Computed values

Q: What does r2SCAN+U give for Fe₂Rh₂O₅F₃ (space group #38)?
A: The largest atomic magnetic moment is 3.84 μ_B, the magnetization is 0.07 T, the magnitude of the spin polarisation P at the Fermi energy is 42 % and the ferromagnetic stabilization energy relative to the lowest competing magnetic order is -15.8 meV per magnetic atom.

Task: estimate the GGA-PBE result for Heusler ScNi₂Ga.
Answer: modulus of rigidity (G) 49.1 GPa and tensile modulus 131 GPa

Q: What does r²SCAN give for Sr₂CuFeN₂ (space group #136)?
A: The largest atomic magnetic moment is 2.40 μ_B, the magnetization is 0.00 T and the ferromagnetic stabilization energy relative to the lowest competing magnetic order is -20 meV per magnetic atom.

Task: estimate the r²SCAN result for Cu₃ZnSb₂ (space group #115).
Answer: compression modulus 92 GPa

Q: What does r2SCAN+rVV10 give for α-NaFeO2-type SrHfN2 (space group R-3m)?
A: The ΔEf is -1.68 eV/atom.

Task: estimate the r2SCAN+rVV10 result for alpha-NiS (space group #194).
Answer: largest atomic magnetic moment 1.19 μ_B, magnetization 0.00 T and ferromagnetic stabilization energy relative to the lowest competing magnetic order -255 meV per magnetic atom
When it is measured, the ordered moment is 1.7 μB (hexagonal, for Ni, neutron diffraction).

Q: What does HSE give for Ra₂AcBiO₆ (space group #4)?
A: The calculated minimum direct band gap is 3.62 eV.

Q: What does r²SCAN give for LaRh₄Si₄ (space group #97)?
A: The density is 7.16 g/cc, the signed distance to the hull of all other phases (positive above) is 213 meV atom⁻¹, the cohesive energy per atom is 5.72 eV/atom and the density of states at the Fermi energy is 0.43 per eV per atom.